Simulation summary

crystal & symmetry & method & result \\
\hline
NaPb2PuCl8 & P2/m & r2SCAN+U & site moments (Pu) 4.73 μB \\
triclinic C26H24Cl2CoN8O10S2 & P-1, triclinic & r2SCAN+rVV10 & site moments (Co) 2.58 μB \\
tetragonal MnRhGeO6 & P42nm, tetragonal & r2SCAN+U & site moments (Mn) 2.61 μB; site moments (Rh) -0.48 μB \\
triclinic NbNi7Pt4 & P-1, triclinic & DFT (r2SCAN) & site moments (Nb) -0.14 μB \\